Simulation summary

| formula | case | theory | remark | result |
|---|---|---|---|---|
| Ga-Zn-O in the amorphous phase (Ga:Zn at. ratio 2:1) | 11 non-hydroxyl O atoms (those within 4 Å of the defect) at interstitial H (charge +1; as a hydroxyl; nearest metals Zn at 2.4 Å, Ga at 2.5 Å, Ga at 2.8 Å, Ga at 2.8 Å and Ga at 2.9 Å) | DFT (r2SCAN) | not checked against measurements; a learned potential made the glass; includes a lasting rearrangement of the glass; without the cell's charged background, about 0.2 eV higher per unit of positive charge | site-averaged initial-state O 1s CLBE shift relative to the same sites without the defect 0.15 eV |
| glassy SiO_x at x = 1.5 (Si44O66 structural model) | one HF molecule, at one cell's bottleneck, in a ring of 7 Si and 7 O atoms, centred 2.33 Å from the nearest atom of the undisturbed glass, closest contact H to O 1.53 Å | transition-state theory on r2SCAN+rVV10 | not checked against measurements; the glass is a bond-switching model; may hold only below about 10^2 Pa; uncertain by an order of magnitude or more; a real film may be far more permeable | cell-specific log10 permeability (mol/(m s Pa), dilute gas, T = 25 °C) -17.1 |